Calculated properties

crystal & case & theory & remark & E$_{kin}$ of the remaining atoms at the final time step (270 fs) [eV] & ΔE$_{pot}$ at end of run (270 fs) [eV] & energy transferred to the surrounding solid, modelled by damping, over the full 270 fs trajectory [eV] \\
\hline
bare W(110) & one impact of a neutral 15 eV Ar atom, incident along the normal, on a line that passes 0.87 Å from W at the top and 0.84 Å from W 2.1 Å below the top, slab at 0 K & r2SCAN molecular dynamics & one trajectory, not a mean & 2.18 & 2.63 & 0.88 \\